Computed values

Q: What does HSE06 give for a Si vacancy near the interface of SiO2 on relaxed Si0.25Ge0.75(001) (8.0 Å into the Si0.25Ge0.75 from interface 1, at a site bonded to 3 Ge + 1 Si) (remark: one site in one model; shallow levels aren't counted; includes a wider rearrangement of the stack)?
A: The charge state with minimum formation energy at the Si$_{0.25}$Ge$_{0.75}$ VBM is 0.00 e and the q (E$_F$ at Si$_{0.25}$Ge$_{0.75}$ CBM) is -2 e.